First-principles data

With DFT (r2SCAN), we obtain for a Zn atom (with a share of the trapped electrons; neighbours O at 1.98, 2.12 and 2.14 Å; nearest metal Zn at 2.57 Å; 1.67 Å from the defect) at an O vacancy (charge 0; the missing O was bonded to 1 In and 2 Zn; nearest metals Zn at 1.7 Å, Zn at 1.7 Å, In at 2.5 Å, Ga at 3.6 Å and Zn at 3.6 Å) in a-InGaZnO4 (cooling rate 270 K/ps) (remark: not checked against measurements; a learned potential made the glass; with the core hole its sign may differ) an initial-state Zn 1s core-level binding energy shift relative to the Zn average in the defect-free film of 0.40 eV and a defect-induced initial-state shift in the Zn 1s binding energy of the same atom of 0.86 eV. With DFT (r2SCAN), we obtain for H interstitial in amorphous In-Ga-Zn-O (In:Ga:Zn = 2:2:1) (q = -1, H attached to an O that binds Zn at 1.93 Å, In at 2.13 Å and In at 2.29 Å, with the second-nearest O 1.34 Å from H) (remark: a learned potential made the glass; this method's wavenumbers just missed their lab check) a harmonic O-H stretching frequency of 2250 cm-1, an interatomic distance of the O–H bond of 1.044 angstrom and a Bader net charge on hydrogen of 0.64 e. With rev-vdW-DF2, we obtain for Al(CH3CH(CH2)CH3)(dmap) adsorbed on Al-terminated θ-CuAl2(001) (dmap: 1-dimethylamino-2-propoxide) an Al–N bond length in the adsorbate of 2.13 angstrom and a maximum C–N bond distance in the adsorbate of 1.49 angstrom. With LC-ωPBE-D3(BJ)/SMD//B3LYP-D4, we obtain for the aqueous reaction CH3C(O)OOH + SiH2F(SiH3) → CH3COOH + SiH2F(OSiH3) (undissociated molecules at 1 mol/L in pure water, no explicit solvent) (remark: checked against only a few measurements) a Gibbs free energy of reaction at 25 °C of -528.2 kJ/mol. Calculations on CH3N(C)CH2* dissociation to CH3N(C)CH* + H* at the (111) surface of rhodium with rev-vdW-DF2 (remark: not checked against measurements) yield a reaction energy E_rxn, non-interacting separate adsorbates of 0.17 eV. Calculations on TiO2 in the rutile structure with Al on 2 of the Ti sites and 1 O site left vacant in 8 formula units ((110) film held at 50% of the full epitaxial strain for a MoO2 substrate, most favorable configuration found, Cm (No. 8), ideal rutile coordinate system with a ≤ b) with DFT (LDA) (remark: not checked against measurements; undoped rutile TiO2 comes out much too soft; includes local shifts around the defects) yield an average polar shift of Ti in the a direction of 0.018 angstrom, a site-averaged Ti polar displacement δ_b of 0.018 angstrom and a site-averaged Ti polar displacement δ_c of 0.035 angstrom. Calculations on the reaction O-H* + HfCl4 → O-HfCl3* + HCl at a full inhibitor layer of acetic acid (bound by AcOH + OH* → C2H3O2* + H2O; 0.7 per nm²) on methylated amorphous SiO2 with 2.8 Si-CH3/nm² and 1.4 OH/nm² (model of SiOCH) (supercell area of 1.45 nm²) with HSE06-D3(BJ)//r2SCAN+rVV10 (remark: not checked against measurements; one patch of a glass that a learned potential made; the slab may have a lower form) yield an apparent barrier (transition state vs. separated reactants) of 0.15 eV, an E_a from the adsorbed state of 1.30 eV, an increase in TS energy caused by the inhibitor, relative to the uninhibited surface, each at its best site of 0.54 eV, an energy of the adsorbed products relative to the separated reactants of -0.10 eV and an overall reaction energy, separated reactants to separated products of 0.17 eV. With DFT-PBEsol, we obtain for the polar Pca2₁ phase of HfO2 with 12.5 cat.% Y and 12.5 cat.% Nb (σ = 0, single SQS configuration, Hf24Y4Nb4O64) (remark: not checked against measurements) a B_H of 200 GPa and a shear modulus (Voigt–Reuss–Hill average) of 103 GPa. Calculations on RuO4 adsorbed on a full inhibitor layer of butanal (bound by butanal → C4H7O* + ½ H2; 3.8 per nm²), less one molecule per cell, on clean (0001) facet of Ru (supercell area of 1.57 nm²) with transition-state theory on rev-vdW-DF2//r2SCAN+rVV10 (remark: not checked against measurements; its electronic state is in doubt; with estimated vibrations) yield an Arrhenius activation energy for molecular desorption (250 °C) of 3.70 eV, a log10 k_des (k_des in s⁻¹) for desorption of the intact molecule at 150 °C of -26.4, a log10 k_des (k_des in s⁻¹) for desorption of the intact molecule at 250 °C of -17.9 and a log10 k_des (k_des in s⁻¹) for desorption of the intact molecule at 350 °C of -12.2. Calculations on the aqueous cleavage of the Si-O bond of Si(C3H7)(OH)2-OSiH3 (a cluster model of a low-k film or a silane's monolayer) by water (+3 explicit H2O, pure H2O, associative, not the lowest path found) with ωB97M-V/SMD//B3LYP-D4 (remark: this method missed its lab check) yield a Gibbs free energy barrier at 25 °C (largest rise from the reactants or any preceding minimum) of 116.1 kJ/mol. Calculations on the gas-phase dissociation SiMe2(OSiMe3) → SiMe(OSiMe3) + CH3 with r2SCAN-D4//ωB97X-D3(BJ) (remark: not checked against measurements) yield a dissociation energy at 0 K of 2.42 eV. With r2SCAN+rVV10, we obtain for a gain peak (mostly the antisymmetric deformation of CH3 bonded to C) in the infrared difference spectrum (after less before, reacting groups only, field normal to the surface, 20 cm-1 line width) of the step EtSH → SEt* + H* (EtSH dissociates at a bond to H) on uncovered (110) face of molybdenum (simulation cell of 1.1 nm²) (remark: such values missed their lab check in r2SCAN+rVV10; the product may have lower forms) an ω_harm of 1478 cm-1.